Simulation summary

1. gas-phase dissociative electron attachment e⁻ + GaMe3(CO) → GaMe2(CO)⁻ + CH3: CCSD(T)//ωB97X-D3(BJ) (remark: not checked against measurements; spin-contaminated) thermochemical reaction threshold ΔE(0 K) 2.19 eV
2. OH⁻ formation from gaseous SnCl2(OH) by electron-induced ion-pair dissociation, leaving SnCl2⁺: ωB97M-V//ωB97X-D3(BJ) (remark: not checked against measurements) thermochemical reaction threshold ΔE(0 K) 10.07 eV